Computed values

compound, space group, system, functional, remark, result, observed
CsRbH₂, "R3̄m, No. 166", -, LDA, doubtful: it includes the strain energy of another functional's geometry, E_f -0.29 eV atom⁻¹, -
AuCdSn₂, "P6̄m2, No. 187", +1.2% [112̄0] uniaxial strain, optB88-vdW, -, N(E) within ~0.2 eV of E_F 0.470 states/eV per atom, -
Al₃AsSe₃, "R3m, No. 160", -, rSCAN, -, N(E) within ~0.2 eV of E_F 0.510 states/eV per atom, -
BiMnSe₃, "C2/m, No. 12", -, rev-vdW-DF2, -, magnetization M 0.00 μB per atom, -
lithium hexachloroniobate, "R3̄, No. 148", "uniaxial ε_[0001] = -2.4%, ε_⊥ = 0", vdW-DF, -, calculated bandgap 1.95 eV, -
SnSi4C5, P3m1, -3.6% biaxial strain in the (0001) plane, PET-OMat-S (machine-learned potential), -, strain energy E_s 46.41 meV atom⁻¹; average in-plane stress (tensile positive) -19.03 GPa, -
Cs₂Cd₂Cl₃I₃, "P4̄m2, No. 115", -, PBE, without LO-TO splitting, top zone-centre optical mode 211 1/cm, -
AgCu5Al6, Pmmm, -, PBE, -, N(E) within ~0.4 eV of E_F 0.274 states/eV per atom, -
GeHf5N8, Pm, -, PW91, doubtful: it includes the strain energy of another functional's geometry, E_f -1.29 eV atom⁻¹, -
WMoO₆, -, "isolated sheet, uniaxially strained in-plane by +2%, normal to a shortest lattice vector, remaining dimensions unchanged", PBEsol, doubtful, EA 7.28 eV, -
Zr₅Sn₃O, "P6₃/mcm, No. 193", strained +6.75% in shear between [0001] and [11̄00], r²SCAN, -, N(E) within ~0.4 eV of E_F 0.479 states/eV per atom; strain energy E_s 17.23 meV atom⁻¹; τ 4.382 GPa, -
Hf3S4Se2, P-3m1, -, HSE06@PBE, -, calculated bandgap 1.31 eV, -
BaCaTi₂O₆, "Amm2, No. 38", -, SevenNet-l3i5 (machine-learned potential), -, atomic volume 13.3 Å^3/atom, -
potassium metaaluminate, "Fd3̄m, No. 227", with the lattice vectors of RbAlO₂, PBE, -, avg. NN distance r_NN 2.159 Å; avg. NN distance at the K site (20 neighbors) 3.424 Å, -
hexagonal Ti₃Sn, -, at a pressure of 6 GPa, PBEsol, -, volume strain ε_V -4.251 %, -
ferroelectric orthorhombic hafnium dioxide, -, -0.8% [010] uniaxial strain, PBEsol, -, lattice constant a 5.219 Å; b lattice parameter 4.958 Å; c-axis length 5.031 Å; theoretical density 10.74 g/cm^3; avg. NN distance r_NN 2.049 Å; shortest Hf–neighbor distance in the first coordination shell 2.020 Å, unstrained HfO2 (phase not stated): density 10.108 g/cm³ (X-ray diffraction)